Calculated properties

crystal  case  method  remark  result
amorphous Ga-Zn-O with Ga:Zn = 2:1  O atom (neighbours Ga at 1.83 Å (which has 3 O), Ga at 1.89 Å (4 O), Zn at 2.13 Å (4 O); 3.15 Å from the defect) at an O vacancy holding one H (charge 0; as H on metal; the missing O was bonded to 3 Ga; nearest metals Ga at 1.7 Å, Ga at 1.9 Å, Ga at 2.2 Å, Zn at 3.1 Å and Ga at 3.1 Å)  HSE06 on r2SCAN geometries  a learned potential made the glass; this form is never the stable one in HSE06  integrated s spin density within the atom's PAW sphere 0.005 electrons; p-projected spin density integrated over the atomic PAW sphere 0.041 electrons
amorphous InGaZnO4 (cooled at 3 K/ps)  Ga atom (neighbours O at 1.79, 1.84, 1.89 and 1.95 Å; H at 2.09 Å; nearest metal Ga at 2.90 Å; 2.09 Å from the defect) at interstitial H (charge 0; as H on metal; nearest metals Zn at 1.8 Å, Ga at 2.1 Å, Ga at 2.4 Å, Ga at 2.6 Å and Ga at 3.3 Å)  DFT (r2SCAN)  a learned potential made the glass; the structure isn't a minimum in HSE06; this form is never the stable one in HSE06  integrated s spin density within the atom's PAW sphere -0.006 electrons; p-projected spin density integrated over the atomic PAW sphere -0.006 electrons; atomic d spin population ρ_d within the PAW radius 0.006 electrons
amorphous In-Ga-Zn oxide (In:Ga:Zn = 1:3:2)  In atom (neighbours O at 2.06, 2.14, 2.24, 2.27, 2.34 and 2.46 Å; nearest metal Ga at 2.97 Å; 6.35 Å from the defect) at an O vacancy holding one H (charge 0; as H on metal; the missing O was bonded to 2 Ga and 1 Zn; nearest metals Ga at 1.7 Å, Zn at 2.0 Å, Ga at 2.8 Å, Ga at 3.3 Å and Ga at 3.3 Å)  DFT (r2SCAN)  a learned potential made the glass; it may ionize in a larger cell; this form is never the stable one in HSE06  integrated s spin density within the atom's PAW sphere 0.002 electrons; p-projected spin density integrated over the atomic PAW sphere 0.001 electrons; atomic d spin population ρ_d within the PAW radius 0.000 electrons
amorphous In-Ga-Zn-O (In:Ga:Zn = 3:2:1)  In atom (neighbours O at 2.15, 2.18, 2.24, 2.24, 2.24 and 2.27 Å; nearest metal Ga at 3.16 Å; 5.03 Å from the defect) at an O vacancy holding one H (charge 0; as H on metal; the missing O was bonded to 1 In, 2 Ga and 1 Zn; nearest metals In at 1.8 Å, Ga at 2.0 Å, Zn at 2.2 Å, Ga at 2.5 Å and Ga at 3.5 Å)  DFT (r2SCAN)  a learned potential made the glass; it may ionize in a larger cell; this form is never the stable one in HSE06  integrated s spin density within the atom's PAW sphere 0.003 electrons; p-projected spin density integrated over the atomic PAW sphere 0.002 electrons; atomic d spin population ρ_d within the PAW radius 0.001 electrons
amorphous In-Ga-O with In:Ga = 1:1  Ga atom (neighbours O at 1.81, 1.82 and 1.83 Å; nearest metal Ga at 2.71 Å; 1.75 Å from the defect) at an O vacancy (charge +1; the missing O was bonded to 1 In and 2 Ga; nearest metals Ga at 1.7 Å, Ga at 1.7 Å, In at 2.6 Å, In at 3.6 Å and In at 3.9 Å)  DFT (r2SCAN)  a learned potential made the glass; this form is never the stable one in HSE06  integrated s spin density within the atom's PAW sphere 0.032 electrons; p-projected spin density integrated over the atomic PAW sphere 0.071 electrons; atomic d spin population ρ_d within the PAW radius 0.017 electrons
amorphous In-Ga-Zn oxide (In:Ga:Zn = 1:2:1)  Ga atom (neighbours O at 1.83, 1.83, 1.88 and 1.89 Å; nearest metal In at 2.99 Å; 4.7 Å from the defect) at an O vacancy (charge +1; the missing O was bonded to 1 In and 2 Ga; nearest metals Ga at 1.7 Å, In at 2.7 Å, Ga at 2.9 Å, Ga at 3.0 Å and Zn at 3.1 Å)  DFT (r2SCAN)  a learned potential made the glass; this form is never the stable one in HSE06  integrated s spin density within the atom's PAW sphere 0.003 electrons; p-projected spin density integrated over the atomic PAW sphere 0.003 electrons; atomic d spin population ρ_d within the PAW radius 0.001 electrons
amorphous In-Ga-Zn-O (In:Ga:Zn = 2:1:2)  O atom (neighbours Ga at 1.86 Å (which has 4 O), Zn at 2.11 Å (4 O), Zn at 2.30 Å (5 O), In at 2.39 Å (6 O); 2.46 Å from the defect) at interstitial H (charge 0; as H on metal; nearest metals Zn at 1.7 Å, Ga at 2.0 Å, In at 2.9 Å, In at 3.0 Å and Ga at 3.2 Å)  HSE06 on r2SCAN geometries  a learned potential made the glass; the structure isn't a minimum in HSE06; this form is never the stable one in HSE06  integrated s spin density within the atom's PAW sphere 0.005 electrons; p-projected spin density integrated over the atomic PAW sphere 0.149 electrons
amorphous Ga-Zn-O with Ga:Zn = 1:2  Zn atom (neighbours O at 1.89, 1.91 and 2.01 Å; nearest metal Zn at 2.76 Å; 2.25 Å from the defect) at an O vacancy (charge +1; the missing O was bonded to 1 Ga and 3 Zn; nearest metals Ga at 1.6 Å, Zn at 2.3 Å, Zn at 2.4 Å, Zn at 2.5 Å and Ga at 3.5 Å)  LAK on r2SCAN geometries  a learned potential made the glass; this form is never the stable one in HSE06  integrated s spin density within the atom's PAW sphere 0.019 electrons; p-projected spin density integrated over the atomic PAW sphere 0.035 electrons; atomic d spin population ρ_d within the PAW radius 0.017 electrons
amorphous Ga-Zn-O with Ga:Zn = 1:1  Zn atom (neighbours O at 1.92, 1.94, 2.08 and 2.30 Å; nearest metal Ga at 2.79 Å; 5.45 Å from the defect) at an O vacancy holding one H (charge 0; as H on metal; the missing O was bonded to 2 Ga and 1 Zn; nearest metals Zn at 1.8 Å, Ga at 1.9 Å, Zn at 2.5 Å, Ga at 2.8 Å and Ga at 3.3 Å)  DFT (r2SCAN)  a learned potential made the glass; this form is never the stable one in HSE06  integrated s spin density within the atom's PAW sphere 0.003 electrons; p-projected spin density integrated over the atomic PAW sphere 0.012 electrons; atomic d spin population ρ_d within the PAW radius 0.030 electrons
amorphous In-Ga-Zn-O (In:Ga:Zn = 1:1:2)  In atom (neighbours O at 2.12, 2.14, 2.22, 2.28 and 2.32 Å; nearest metal Zn at 2.93 Å; 2.12 Å from the defect) with the most spin in its sphere at an O vacancy (charge +1; the missing O was bonded to 2 In and 2 Zn; nearest metals Zn at 2.0 Å, In at 2.1 Å, In at 2.3 Å, Zn at 2.5 Å and In at 3.2 Å)  DFT (r2SCAN)  a learned potential made the glass; this form is never the stable one in HSE06  integrated s spin density within the atom's PAW sphere 0.056 electrons; p-projected spin density integrated over the atomic PAW sphere 0.037 electrons; atomic d spin population ρ_d within the PAW radius 0.005 electrons
amorphous Ga-Zn-O with Ga:Zn = 5:1  Ga atom (neighbours O at 1.81, 1.82, 1.84 and 1.92 Å; nearest metal Ga at 2.95 Å; 2.69 Å from the defect) at an O vacancy holding two H (charge +1; as unbonded H and H on metal; the missing O was bonded to 3 Ga; nearest metals Ga at 1.7 Å, Ga at 2.1 Å, Ga at 2.5 Å, Ga at 3.0 Å and Ga at 3.4 Å)  LAK on r2SCAN geometries  a learned potential made the glass; this form is never the stable one in HSE06  integrated s spin density within the atom's PAW sphere -0.002 electrons; p-projected spin density integrated over the atomic PAW sphere -0.004 electrons; atomic d spin population ρ_d within the PAW radius -0.001 electrons
amorphous In-Zn-O with In:Zn = 1:3  In atom (neighbours O at 2.17, 2.23, 2.23, 2.25, 2.28 and 2.31 Å; nearest metal Zn at 2.89 Å; 4.71 Å from the defect) at an O vacancy (charge +1; the missing O was bonded to 1 In and 3 Zn; nearest metals In at 1.9 Å, Zn at 2.2 Å, Zn at 2.5 Å, Zn at 2.5 Å and In at 3.3 Å)  HSE06 on r2SCAN geometries  a learned potential made the glass; it may ionize in a larger cell; this form is never the stable one in HSE06  integrated s spin density within the atom's PAW sphere 0.009 electrons; p-projected spin density integrated over the atomic PAW sphere 0.001 electrons; atomic d spin population ρ_d within the PAW radius 0.000 electrons
amorphous Ga-Zn-O with Ga:Zn = 1:5  Zn atom (neighbours O at 1.87, 1.91 and 2.00 Å; nearest metal Zn at 2.87 Å; 4.93 Å from the defect) at an O vacancy holding one H (charge 0; as H on metal; the missing O was bonded to 4 Zn; nearest metals Zn at 1.8 Å, Zn at 1.8 Å, Zn at 2.2 Å, Zn at 2.7 Å and Zn at 3.3 Å)  DFT (r2SCAN)  a learned potential made the glass; it may ionize in a larger cell; this form is never the stable one in HSE06  integrated s spin density within the atom's PAW sphere 0.003 electrons; p-projected spin density integrated over the atomic PAW sphere 0.001 electrons; atomic d spin population ρ_d within the PAW radius 0.001 electrons